neodymium oxychloride (NdOCl) in P4/nmm, #129 | DFT-r2SCAN | constant-volume specific heat capacity at 298 K 0.334 J/g·K
MgScMoO4 in Imma, #74 | r2SCAN+U | constant-volume specific heat capacity at 298 K 0.574 J/g·K
Fr2CaH4 in I4/mmm, #139 | DFT-r2SCAN | constant-volume specific heat capacity at 298 K 0.246 J/g·K
C12H18BaN8O10 in C2, #5 | r2SCAN+rVV10 | constant-volume specific heat capacity at 298 K 0.843 J/g·K
Ho2CuB4O10 in P21/c, #14 | DFT-r2SCAN | constant-volume specific heat capacity at 298 K 0.419 J/g·K
DyCo(CN)6·4H2O in Cmcm, #63 | r2SCAN+rVV10 | constant-volume specific heat capacity at 298 K 0.856 J/g·K
Cu2GaBS4 in I-4, #82 | DFT-r2SCAN | constant-volume specific heat capacity at 298 K 0.499 J/g·K
Cs3In2Br9 in P63/mmc, #194 | r2SCAN+rVV10 | constant-volume specific heat capacity at 298 K 0.254 J/g·K
potassium silver carbonate (KAgCO3) in Ibca, #73 | DFT-r2SCAN | constant-volume specific heat capacity at 298 K 0.508 J/g·K
BaSr2O3 in Immm, #71 | DFT-r2SCAN | constant-volume specific heat capacity at 298 K 0.379 J/g·K
FeScF6 in R-3, #148 | r2SCAN+U | constant-volume specific heat capacity at 298 K 0.773 J/g·K
MgSiF6 in R-3 | DFT-r2SCAN | constant-volume specific heat capacity at 298 K 0.878 J/g·K
Bi2TeO6 in P21/c, #14 | DFT-r2SCAN | constant-volume specific heat capacity at 298 K 0.271 J/g·K
tellurium trioxide (TeO3) in R-3c, #167 | DFT-r2SCAN | constant-volume specific heat capacity at 298 K 0.403 J/g·K
Hg3VS2F6 in C2/m, #12 | r2SCAN+U+rVV10 | constant-volume specific heat capacity at 298 K 0.312 J/g·K
LaScS3 in Pnma, #62 | DFT-r2SCAN | constant-volume specific heat capacity at 298 K 0.409 J/g·K
CaAg2P4O12 in P4/nbm, #125 | DFT-r2SCAN | constant-volume specific heat capacity at 298 K 0.553 J/g·K
NiTi4(PO4)6 in R-3, #148 | r2SCAN+U | constant-volume specific heat capacity at 298 K 0.682 J/g·K
barium antimonate (BaSb2O6) in P-31m, #162 | DFT-r2SCAN | constant-volume specific heat capacity at 298 K 0.352 J/g·K
Na5Hf2F13 in C2/m, #12 | DFT-r2SCAN | constant-volume specific heat capacity at 298 K 0.598 J/g·K
Li3CuO3 in P42/mnm, #136 | DFT-r2SCAN | constant-volume specific heat capacity at 298 K 0.939 J/g·K
BaMnB2O5 in P21/c, #14 | r2SCAN+U | constant-volume specific heat capacity at 298 K 0.500 J/g·K
barium indate (Ba2In2O5) in Pmm2, #25 | DFT-r2SCAN | constant-volume specific heat capacity at 298 K 0.332 J/g·K
SrNi2F6 in P-31m, #162 | r2SCAN+U | constant-volume specific heat capacity at 298 K 0.605 J/g·K